DFT results

| compound | space group | case | functional | calculated band gap [eV] |
|---|---|---|---|---|
| tetragonal Cs₅HF₄(110) surface | I4/m, No. 87 | 6.7 Å film | HSE12s | 3.23 |